{"compound": "bare Mo(110)", "system": "surface Mo atom (bonded to 10 Mo, and to 2 F of the adsorbate; 0.1 Å above the adsorbate-free surface's top heavy atom) beside reacted hexafluorobutadiene (split into C4F4 (on Mo) and 2 × F (on Mo)), coverage 0.89 per nm²", "method": "r2SCAN+rVV10", "remark": "other products may be lower", "lower end of the Mo–Mo bond-length range [Å]": 2.66, "Mo-Mo bond length (max) [Å]": 3.17, "shortest Mo(surface)–F(adsorbate) bond length [Å]": 2.12, "d_max(Mo–F_ads) [Å]": 2.27}